crystal, space group, method, remark, energy of mixing from Fe3InSn2 and Fe3InPb2 in the P6/mmm structure [meV/atom]
orthorhombic Fe6In2SnPb3, Imm2, r2SCAN+rVV10, not the ground state; doubtful: it includes the strain energy of another functional's geometry, 6.411